Computed values

an O vacancy holding one H in amorphous In-Ga-Zn oxide (In:Ga:Zn = 3:1:2) / HSE06 (relaxed in HSE06) (remark: a learned potential made the glass; not checked against measurements; leaves out levels buried in the valence band; some of its traps are shallow in r2SCAN, and may ionise in a larger cell) / standard deviation over sites of the filled Kohn-Sham defect level (charge -1): 0.32 eV
V_OH defect (one H inside an O vacancy) in a-In-Ga-Zn-O with In:Ga:Zn = 2:1:1 / r²SCAN (remark: a learned potential made the glass; not checked against measurements; leaves out levels buried in the valence band; some of its traps are shallow in r2SCAN, and may ionise in a larger cell) / standard deviation over sites of the filled Kohn-Sham defect level (charge -1): 0.28 eV
V_OH defect (one H inside an O vacancy) in a-In-Ga-Zn-O with In:Ga:Zn = 3:2:1 / r²SCAN (remark: a learned potential made the glass; not checked against measurements; leaves out levels buried in the valence band; some of its traps are shallow in r2SCAN, and may ionise in a larger cell) / standard deviation over sites of the filled Kohn-Sham defect level (charge -1): 0.31 eV
missing oxygen atom in amorphous In-Zn oxide with an In-to-Zn atomic ratio of 1:2 / HISS (remark: a learned potential made the glass; leaves out levels buried in the valence band; some of its traps are shallow in r2SCAN, and may ionise in a larger cell) / standard deviation over sites of the filled Kohn-Sham defect level (charge 0): 0.48 eV
an O vacancy in amorphous In-Zn oxide (In:Zn = 1:3) / HSE (remark: a learned potential made the glass; probably too shallow; leaves out levels buried in the valence band; some of its traps are shallow in r2SCAN, and may ionise in a larger cell) / standard deviation over sites of the filled Kohn-Sham defect level (charge 0): 0.32 eV
interstitial H in amorphous In-Ga-Zn oxide (In:Ga:Zn = 5:1:3) / DD-PBE0 (remark: a learned potential made the glass; not checked against measurements; leaves out levels buried in the valence band; some of its traps are shallow in r2SCAN, and may ionise in a larger cell) / standard deviation over sites of the filled Kohn-Sham defect level (charge -1, as a hydroxyl beside two trapped electrons): 0.37 eV
hydrogen interstitial in low-density a-InGaZnO4 with a density of 5.24 g cm⁻³ / HISS (remark: a learned potential made the glass; not checked against measurements; leaves out levels buried in the valence band; some of its traps are shallow in r2SCAN, and may ionise in a larger cell) / standard deviation over sites of the filled Kohn-Sham defect level (charge -1, as a hydroxyl beside two trapped electrons): 0.54 eV
oxygen vacancy in amorphous indium–gallium–zinc oxide (In:Ga:Zn atomic ratio 2:3:1) / DD-PBE0 (remark: a learned potential made the glass; may be too deep; leaves out levels buried in the valence band; some of its traps are shallow in r2SCAN, and may ionise in a larger cell) / standard deviation over sites of the filled Kohn-Sham defect level (charge 0): 0.54 eV
interstitial H in amorphous In2O3 / r²SCAN (remark: a learned potential made the glass; not checked against measurements; leaves out levels buried in the valence band; some of its traps are shallow in r2SCAN, and may ionise in a larger cell) / standard deviation over sites of the filled Kohn-Sham defect level (charge -1, as a hydroxyl beside two trapped electrons): 0.23 eV
missing oxygen atom in amorphous Ga-Zn oxide with an Ga-to-Zn atomic ratio of 5:1 / HISS (remark: a learned potential made the glass; leaves out levels buried in the valence band) / standard deviation over sites of the filled Kohn-Sham defect level (charge 0): 0.37 eV
an O vacancy in amorphous In-Zn oxide (In:Zn = 1:1) / DD-PBE0 (remark: a learned potential made the glass; may be too deep; leaves out levels buried in the valence band; some of its traps are shallow in r2SCAN, and may ionise in a larger cell) / standard deviation over sites of the filled Kohn-Sham defect level (charge 0): 0.39 eV
interstitial H in amorphous In-Ga-Zn oxide (In:Ga:Zn = 1:1:2) / HSE (remark: a learned potential made the glass; not checked against measurements; leaves out levels buried in the valence band; some of its traps are shallow in r2SCAN, and may ionise in a larger cell) / standard deviation over sites of the filled Kohn-Sham defect level (charge -1, as a hydroxyl beside two trapped electrons): 0.41 eV
H_i in amorphous Ga2O3 / r²SCAN (remark: a learned potential made the glass; not checked against measurements; leaves out levels buried in the valence band; some of its traps are shallow in r2SCAN, and may ionise in a larger cell) / standard deviation over sites of the filled Kohn-Sham defect level (charge -1, as a hydroxyl beside two trapped electrons): 0.43 eV
oxygen vacancy in amorphous indium–gallium–zinc oxide (In:Ga:Zn atomic ratio 1:3:2) / HISS (remark: a learned potential made the glass; leaves out levels buried in the valence band) / standard deviation over sites of the filled Kohn-Sham defect level (charge 0): 0.32 eV
missing oxygen atom in amorphous In-Ga oxide with an In-to-Ga atomic ratio of 1:2 / HISS (remark: a learned potential made the glass; leaves out levels buried in the valence band; some of its traps are shallow in r2SCAN, and may ionise in a larger cell) / standard deviation over sites of the filled Kohn-Sham defect level (charge 0): 0.54 eV
O vacancy holding one H in amorphous In-Ga oxide (In:Ga = 1:5) / DD-PBE0 (remark: a learned potential made the glass; not checked against measurements; leaves out levels buried in the valence band; some of its traps are shallow in r2SCAN, and may ionise in a larger cell) / standard deviation over sites of the filled Kohn-Sham defect level (charge -1): 0.43 eV